Calculated properties

Q: What does r²SCAN+rVV10 give for C$_{12}$H$_{13}$N$_{5}$O$_{5}$ (P2$_{1}$)?
A: The mean Bader charge (C) is 0.64 e, the mean Bader charge (H) is 0.40 e, the mean Bader charge (O) is -1.24 e and the mean Bader charge (N) is -1.33 e.

Q: What does DFT-r2SCAN give for SrNiZn$_{2}$ (Cmcm)?
A: The mean Bader charge (Sr) is 1.31 e, the mean Bader charge (Ni) is -0.70 e and the mean Bader charge (Zn) is -0.30 e.

Q: What does DFT-r2SCAN give for tetragonal intermetallic NbVPt₂ (#123)?
A: The mean Bader charge (Nb) is 1.20 e, the mean Bader charge (V) is 1.02 e and the mean Bader charge (Pt) is -1.11 e.

Task: estimate the r²SCAN+U result for Gd$_{2}$V$_{2}$O$_{7}$ (C2).
Answer: mean Bader charge (Gd) 2.20 e, mean Bader charge (V) 2.15 e and mean Bader charge (O) -1.24 e

Task: estimate the DFT-r2SCAN result for Sc6RuIn3 (P21/m).
Answer: mean Bader charge (Sc) 1.29 e, mean Bader charge (Ru) -2.84 e and mean Bader charge (In) -1.63 e

Q: What does r²SCAN+rVV10 give for Ho$_{3}$NTe$_{3}$ (P2$_{1}$/c)?
A: The mean Bader charge (Ho) is 1.84 e, the mean Bader charge (N) is -1.80 e and the mean Bader charge (Te) is -1.24 e.

Q: What does r²SCAN+rVV10 give for C$_{3}$H$_{7}$O$_{2}$N (P-1)?
A: The mean Bader charge (C) is 0.87 e, the mean Bader charge (H) is 0.17 e, the mean Bader charge (O) is -1.23 e and the mean Bader charge (N) is -1.33 e.

Task: estimate the r²SCAN+rVV10 result for Cs2TeSe8 (P-1).
Answer: mean Bader charge (Cs) 0.80 e, mean Bader charge (Te) 0.35 e and mean Bader charge (Se) -0.24 e

Task: estimate the DFT-r2SCAN result for Sr3Si5 (P-62m).
Answer: mean Bader charge (Sr) 1.36 e and mean Bader charge (Si) -0.82 e

Task: estimate the DFT-r2SCAN result for La$_{5}$Ir$_{2}$Ag$_{2}$ (Cmce).
Answer: mean Bader charge (La) 1.28 e, mean Bader charge (Ir) -1.93 e and mean Bader charge (Ag) -1.27 e

Task: estimate the DFT-r2SCAN result for Pd9PtCu2 (P4/mmm).
Answer: mean Bader charge (Pd) -0.04 e, mean Bader charge (Pt) -0.21 e and mean Bader charge (Cu) 0.31 e

Task: estimate the r²SCAN+rVV10 result for KCuHg$_{2}$Br$_{6}$ (P1).
Answer: mean Bader charge (K) 0.86 e, mean Bader charge (Cu) 0.56 e, mean Bader charge (Hg) 0.69 e and mean Bader charge (Br) -0.46 e

Q: What does r²SCAN+U give for K$_{2}$CuCl$_{2}$F$_{2}$ (Cmce)?
A: The mean Bader charge (K) is 0.87 e, the mean Bader charge (Cu) is 1.24 e, the mean Bader charge (Cl) is -0.71 e and the mean Bader charge (F) is -0.79 e.

Task: estimate the DFT-r2SCAN result for Ru2AlGe (Fm-3m).
Answer: mean Bader charge (Ru) -1.22 e, mean Bader charge (Al) 2.11 e and mean Bader charge (Ge) 0.33 e

Task: estimate the DFT-r2SCAN result for MnCo4Ge6 (I-42m).
Answer: mean Bader charge (Mn) 0.91 e, mean Bader charge (Co) -0.36 e and mean Bader charge (Ge) 0.09 e

Q: What does DFT-r2SCAN give for Ba2In3Ga5 (P-4m2)?
A: The mean Bader charge (Ba) is 1.24 e, the mean Bader charge (In) is -0.27 e and the mean Bader charge (Ga) is -0.33 e.

Q: What does DFT-r2SCAN give for LaCoAl4Si2 (P4/mmm)?
A: The mean Bader charge (La) is 1.42 e, the mean Bader charge (Co) is -4.10 e, the mean Bader charge (Al) is 1.64 e and the mean Bader charge (Si) is -1.94 e.

Q: What does DFT-r2SCAN give for Ba$_{3}$AgSn (P2$_{1}$/m)?
A: The mean Bader charge (Ba) is 1.04 e, the mean Bader charge (Ag) is -0.93 e and the mean Bader charge (Sn) is -2.20 e.

Task: estimate the r²SCAN+rVV10 result for C$_{5}$H$_{10}$N$_{3}$O$_{4}$P (P-1).
Answer: mean Bader charge (C) 0.56 e, mean Bader charge (H) 0.34 e, mean Bader charge (P) 3.87 e, mean Bader charge (O) -1.51 e and mean Bader charge (N) -1.34 e

Task: estimate the DFT-r2SCAN result for YZr$_{3}$Zn$_{4}$ (R-3m).
Answer: mean Bader charge (Y) 1.45 e, mean Bader charge (Zr) 1.06 e and mean Bader charge (Zn) -1.16 e

Task: estimate the DFT-r2SCAN result for YPdP (P63/mmc).
Answer: mean Bader charge (Y) 1.83 e, mean Bader charge (Pd) -0.75 e and mean Bader charge (P) -1.08 e

Task: estimate the DFT-r2SCAN result for TiNb$_{12}$Al$_{3}$ (Pmmm).
Answer: mean Bader charge (Ti) 0.86 e, mean Bader charge (Nb) 0.00 e and mean Bader charge (Al) -0.29 e

Task: estimate the r²SCAN+rVV10 result for L-SbOF (Pnma).
Answer: mean Bader charge (Sb) 2.06 e, mean Bader charge (O) -1.29 e and mean Bader charge (F) -0.77 e

Q: What does DFT-r2SCAN give for HfNbNi$_{2}$Si$_{4}$ (P4mm)?
A: The mean Bader charge (Hf) is 1.55 e, the mean Bader charge (Nb) is 1.05 e, the mean Bader charge (Ni) is -0.46 e and the mean Bader charge (Si) is -0.42 e.